Calculated properties

formula & case & functional & remark & result \\
\hline
clean Si(001)-2×1, with its top layer of Sb & reaction N (adatom) + Sb (top layer) → N (top layer) + Sb (adatom) (an adatom's exchange into the top layer), 2.36 nm² cell & r2SCAN+rVV10 & - & zero-point correction to the activation barrier (from an intermediate) -0.02 eV; zero-point energy correction to the reaction energy 0.03 eV \\
amorphous AlN & reaction Al-N + H2 → Al-H + H-N of one molecule with one Al-N bond, at one 1.97 Å bond picked as typical, with the attacked Al bonded to 4 N, and the leaving N to 4 Al at angles of 89°, 107° and 112° to the bond & transition-state theory on r2SCAN+rVV10 & not checked against measurements; a learned potential made the glass; other bonds change too; the search is unsure in glasses with a metal; leaves out any barrier to the bond's final parting; no tunnelling or back reaction & common logarithm of the rate constant in s⁻¹ at T = 400 °C, given a molecule neighboring the bond 3.8; log10 of the reaction rate per bond in s⁻¹ at 400 °C, in equilibrium with the gas at 1 bar -12.9; common logarithm of the rate constant in s⁻¹ at T = 900 °C, given a molecule neighboring the bond 7.4; log10 of the reaction rate per bond in s⁻¹ at 900 °C, in equilibrium with the gas at 1 bar -4.8 \\
H_i in a-In-Ga-Zn-O (In:Ga:Zn = 3:1:2) & mean across 9 OH sites, each with 2 In and 1 Zn next to its O, Fermi level at the bottom of the conduction band, with respect to ½H2 & HSE06 & a learned potential made the glass; not checked against measurements & E_f (q = +1) -0.94 eV \\
amorphous In-Ga-Zn oxide (In:Ga:Zn = 1:4:1) & Ga atom (bonded to 4 O; 3.25 Å from the defect) at an O vacancy holding two H (charge 0; as two H on metals; the missing O was bonded to 3 Ga; nearest metals Ga at 1.8 Å, Ga at 2.0 Å, Ga at 2.4 Å, Ga at 2.8 Å and Zn at 3.2 Å) & HSE06 on r2SCAN geometries & such values missed their lab check; a learned potential made the glass; the sign means little, as η is near 1 & quadrupole interaction constant C_Q of the ⁷¹Ga nucleus -24.1 MHz \\
hydroxylated monoclinic HfO2(-111), with 2.3 terminal OH and 2.3 bridging OH per nm² & O atom (in HHfI2O; bonded to H and Hf, and to Hf of the surface) of the adsorbed product of the step O-HfI3* + H2O → O-HfI2(OH)* + HI (earlier: HfI4 binds at O-H and loses I as HI), coverage 0.76 per nm² & r2SCAN on r2SCAN+rVV10 geometries & the product may have lower forms & O Bader charge (ground state) -1.28 e; Bader charge of O with the core hole (hole charge included) -0.82 e; screening electrons gained by the adsorbate with the core hole (Bader count, which overstates charge transfer) 0.22 \\
SiO2/Si0.75Ge0.25(001) strained to Si & Si dangling bond (backed by two Si and one Ge, a model of the Pb1 centre) near the interface, 1.0 Å into the Si0.75Ge0.25 from interface 1, total charge 0, reaction: Si-H + H2O → Si-OH + H2 & HISS & one path at one site in one model; the products have a lower arrangement; not checked against measurements & reverse barrier 1.68 eV; reaction energy (negative = exothermic) 0.67 eV \\
GaN & nitrogen interstitial, charge +2, C1 but nearly Cs symmetry, local vibrational mode: the highest of 3, mainly a stretch of N-N & HSE06 at r2SCAN's lattice & - & ω_harm 1930 cm^-1 \\
oxygen-deficient Mg-doped rutile TiO2 (1 Ti-site Mg and 1 O vacancy in 8 f.u.) & lowest-energy config. found, (110) film strained to match IrO2, s.g. Cm, ideal rutile axes a ≤ b & r2SCAN+rVV10 & not checked against measurements; for one orientation of the dopants & unit-cell edge length a 4.491 Å; cell parameter along the b axis 4.491 Å; cell length c 3.161 Å; volume per f.u. 31.86 Å³; largest absolute difference between a cell angle and 90° 1.9 degrees \\